With TASK, we obtain for a Si vacancy with 2 N in place of 2 C beside it near the interface of nitrided SiO2 on the polar faces of 4H-SiC (3.2 Å into the 4H-SiC from interface 1 (4H-SiC Si face (0001), SiO2 nitrided)) (remark: one site in one model; a broken-symmetry spin state; the same calculation in HSE06 missed its lab check) a thermodynamic transition level ε(0/-1) relative to the 4H-SiC valence band maximum of 1.10 eV.